Computed values

According to r2SCAN + spin-orbit coupling + Boltzmann transport with a constant mean free path, LuPdGe (space group Imm2) (r2SCAN structure, axes a < c < b) (remark: the same calculation in r2SCAN missed its lab check; so anisotropic that a polycrystal's value can lie far from the mean) has a nH(295 K) from the magnitude of the mean Hall coefficient of 1.43 ×10²² cm⁻³ and a Hall mobility μH at 295 K per nanometer of mean free path of 1.67 cm2/V·s.